First-principles data

compound; symmetry; case; functional; remark; result
hexagonal ruthenium; P63/mmc, no. 194; isolated [0001] nanowire with a diameter of 0.49 nm, made, 6 atoms per period; r2SCAN; "this method missed its lab check on elements' work functions; magnetic here, unlike the bulk, perhaps spuriously"; WF 4.46 eV
pseudomorphic Ag on Au(110); -; 2 monolayers; r2SCAN+rVV10; -; "work function (WF) 4.19 eV; shortest distance between the first layer and substrate Au atoms 2.92 Å; q_Bader per atom (first layer) 0.12 e; absolute Hirshfeld spin moment per atom of the top layer 0.00 μ_B; d-band center of the topmost atomic layer (E_F = 0) -4.28 eV"
pseudomorphic Pd on Ag(111); -; 2 monolayers; r2SCAN+rVV10; -; "work function (WF) 5.22 eV; shortest distance between the first layer and substrate Ag atoms 2.79 Å; q_Bader per atom (first layer) -0.04 e; absolute Hirshfeld spin moment per atom of the top layer 0.36 μ_B; d-band center of the topmost atomic layer (E_F = 0) -1.58 eV"
initially bare Cu(100), after adsorbing 11.8 O per nm²; -; 1.01 nm² cell; rev-vdW-DF2//r2SCAN+rVV10; "a rebuilt layer, which a real surface needn't reach; r2SCAN+rVV10 missed its lab check on level shifts"; "work function (WF) 5.24 eV; modification-induced work function change, ΔΦ 0.48 eV"
CoSi2; Fm-3m; free-standing 0.51 nm thick (111) film, 5 atomic layers, both faces Si-terminated and cut 1.53 Å above the next Si layer; PBEsol on rescaled r2SCAN geometries; this method missed its lab check on elements' work functions; WF 5.53 eV
Pd grown pseudomorphically on Nb(100); -; 3-layer film; r2SCAN+rVV10; -; "work function (WF) 4.49 eV; shortest distance between the first layer and substrate Nb atoms 2.68 Å; q_Bader per atom (first layer) -0.64 e; absolute Hirshfeld spin moment per atom of the top layer 0.00 μ_B; d-band center of the topmost atomic layer (E_F = 0) -1.53 eV"
layer of Zn adatoms on the (111) surface of Ir; -; cell cross-section 1.03 nm^2; rev-vdW-DF2; -; "work function at a coverage of 1.0 per nm² 5.19 eV; average net Bader charge on each adsorbate at 1.0 nm^-2 0.41 e; work function at a coverage of 15.5 per nm² 4.69 eV; average net Bader charge on each adsorbate at 15.5 nm^-2 0.19 e; work function at a coverage of 18.4 per nm² 4.44 eV; average net Bader charge on each adsorbate at 18.4 nm^-2 0.13 e"
pseudomorphic Zr on 1L-MoS2; -; 3-layer film; r2SCAN+rVV10; -; "work function (WF) 4.15 eV; shortest distance between the first layer and substrate S atoms 2.58 Å; absolute Hirshfeld spin moment per atom of the top layer 0.83 μ_B; d-band center of the topmost atomic layer (E_F = 0) 1.46 eV"
initially bare Mo(110), after adsorbing 4.8 S per nm²; -; 0.84 nm² cell; rev-vdW-DF2//r2SCAN+rVV10; r2SCAN+rVV10 missed its lab check on level shifts; "work function (WF) 5.18 eV; modification-induced work function change, ΔΦ 0.40 eV"
an adlayer of atomic Hf on Hf/N-terminated HfN(100); -; 1.03 nm² cell; rev-vdW-DF2; "lies above a mixture of thinner and denser layers in rev-vdW-DF2; the program warned about an electronic state"; "work function at a coverage of 1.9 per nm² 3.10 eV; average net Bader charge on each adsorbate at 1.9 nm^-2 0.19 e; work function at a coverage of 3.9 per nm² 3.33 eV; average net Bader charge on each adsorbate at 3.9 nm^-2 0.19 e; work function at a coverage of 5.8 per nm² 3.56 eV; average net Bader charge on each adsorbate at 5.8 nm^-2 0.23 e"
adsorbed CH3C on the Ni-terminated (100) surface of δ-Ni2Si (axis setting b < a < c); -; cell cross-section 1.05 nm^2; rev-vdW-DF2; the surface itself rearranges; "work function at a coverage of 7.6 per nm² 3.85 eV; average net Bader charge on each adsorbate at 7.6 nm^-2 -0.89 e; work function at a coverage of 10.5 per nm² 3.39 eV; average net Bader charge on each adsorbate at 10.5 nm^-2 -0.89 e"
NH2 overlayer on the Si-terminated (011) face of PtSi (b < a < c axis setting); -; cell cross-section 1.58 nm^2; rev-vdW-DF2; lies above a mixture of thinner and denser layers in rev-vdW-DF2; "work function at a coverage of 5.7 per nm² 3.58 eV; average net Bader charge on each adsorbate at 5.7 nm^-2 -0.73 e; work function at a coverage of 6.3 per nm² 3.45 eV; average net Bader charge on each adsorbate at 6.3 nm^-2 -0.72 e"
cubic rhodium aluminide; Pm-3m, no. 221; isolated [110] nanowire with a diameter of 0.49 nm, made, 6 atoms/cell, cell formula Al3Rh3; r2SCAN; "this method missed its lab check on elements' work functions; counted from a Fermi level inside its gap"; WF 4.42 eV
BH adsorbed on Rh(111); -; cell cross-section 1.01 nm^2; rev-vdW-DF2; -; "work function at a coverage of 7.9 per nm² 5.62 eV; average net Bader charge on each adsorbate at 7.9 nm^-2 0.27 e; work function at a coverage of 9.9 per nm² 5.63 eV; average net Bader charge on each adsorbate at 9.9 nm^-2 0.28 e; work function at a coverage of 11.9 per nm² 5.62 eV; average net Bader charge on each adsorbate at 11.9 nm^-2 0.28 e"
NiAl; Pm-3m; free-standing 1.29 nm thick (100) film, 9 atomic layers, both faces Al-terminated, with 6.1 Cl atoms/nm² adsorbed in an ordered layer on the top face; r2SCAN; this method missed its lab check on elements' work functions; work function Φ averaged over both faces 4.19 eV
OH adsorbed on Ni/Si-terminated NiSi(111); -; cell cross-section 1.16 nm^2; rev-vdW-DF2; -; "work function at a coverage of 0.9 per nm² 4.82 eV; average net Bader charge on each adsorbate at 0.9 nm^-2 -0.81 e; work function at a coverage of 3.5 per nm² 4.62 eV; average net Bader charge on each adsorbate at 3.5 nm^-2 -0.81 e; work function at a coverage of 5.2 per nm² 4.61 eV; average net Bader charge on each adsorbate at 5.2 nm^-2 -0.81 e"
an adlayer of Cp on Ni(111); -; 1.32 nm² cell; rev-vdW-DF2; at best metastable in rev-vdW-DF2; "work function at a coverage of 3.8 per nm² 4.00 eV; average net Bader charge on each adsorbate at 3.8 nm^-2 -0.38 e"
NO-covered Mo/Si-terminated tetragonal MoSi2(110); -; cell cross-section 1.25 nm^2; rev-vdW-DF2; -; "work function at a coverage of 2.4 per nm² 5.21 eV; average net Bader charge on each adsorbate at 2.4 nm^-2 -0.94 e; work function at a coverage of 5.6 per nm² 5.38 eV; average net Bader charge on each adsorbate at 5.6 nm^-2 -0.97 e; work function at a coverage of 8.0 per nm² 5.47 eV; average net Bader charge on each adsorbate at 8.0 nm^-2 -1.16 e"
CHC adlayer on the Si-terminated Mo3Si(110) surface; -; cell cross-section 1.35 nm^2; rev-vdW-DF2; the surface itself rearranges; "work function at a coverage of 11.8 per nm² 3.38 eV; average net Bader charge on each adsorbate at 11.8 nm^-2 -1.61 e"
I adlayer on the Si-terminated t-WSi2(112) surface; -; cell cross-section 1.24 nm^2; rev-vdW-DF2; -; "work function at a coverage of 0.8 per nm² 4.84 eV; average net Bader charge on each adsorbate at 0.8 nm^-2 -0.46 e; work function at a coverage of 1.6 per nm² 4.98 eV; average net Bader charge on each adsorbate at 1.6 nm^-2 -0.45 e; work function at a coverage of 3.2 per nm² 5.20 eV; average net Bader charge on each adsorbate at 3.2 nm^-2 -0.43 e"
cubic ruthenium monosilicide; Pm-3m, no. 221; free-standing (110) nanofilm (thickness 0.41 nm), 2 monolayers; RPBE on rescaled r2SCAN geometries; this method missed its lab check on elements' work functions; WF 4.61 eV
hydrogen adatom layer on the aluminum-terminated Al3Ta(110) surface; -; cell cross-section 1.4 nm^2; rev-vdW-DF2; -; "work function at a coverage of 0.7 per nm² 4.08 eV; average net Bader charge on each adsorbate at 0.7 nm^-2 -0.85 e; work function at a coverage of 6.5 per nm² 4.07 eV; average net Bader charge on each adsorbate at 6.5 nm^-2 -0.73 e; work function at a coverage of 8.6 per nm² 4.13 eV; average net Bader charge on each adsorbate at 8.6 nm^-2 -0.73 e"
cubic cobalt monosilicide; P213, no. 198; free-standing (100) nanofilm (thickness 0.66 nm), 12 atomic layers, both surfaces ending in Co/Si, truncated 0.87 Å above the next Co/Si layer, ordered top-side N adsorbate layer, 5.2 × 10¹⁴ atoms/cm²; PBEsol on rescaled r2SCAN geometries; this method missed its lab check on elements' work functions; work function Φ averaged over both faces 4.88 eV
one Sn atom on free-standing graphene with a six-atom hole (one ring) whose 6 rim atoms are replaced by N; -; where it lands, in a periodic sheet of 66 atoms; r2SCAN+rVV10; -; work function of the atom-bearing side 4.15 eV